{"formula": "Y₃Rh₂Sn", "case": "slab model of the (101) surface, around 10 Å in thickness, indices relative to the ordered structure's axes, outermost Rh exchanged for Pt", "xc": "HSEsol", "DOS within ~0.2 eV of E_F [states/eV per atom]": 0.463}
{"formula": "L12 Pt₃Sn(111) surface", "sg": "Pm-3m, no. 221", "case": "9.3 Å thick film", "xc": "HSE06 hybrid DFT", "DOS within ~0.2 eV of E_F [states/eV per atom]": 0.572}
{"formula": "Mg4ZnGa", "sg": "P4/mmm", "case": "(110) surface, 4.6 Å film", "xc": "HSE06 hybrid DFT", "DOS within ~0.2 eV of E_F [states/eV per atom]": 0.348}
{"formula": "TaNi₂Al", "case": "slab model of the (110) surface, thickness ~13 Å, Fe replacing the outermost Ni atoms", "xc": "DFT (PBEsol)", "DOS within ~0.2 eV of E_F [states/eV per atom]": 0.829, "spin polarization around the Fermi energy [%]": -4.82, "largest on-site spin moment [μB]": 0.341}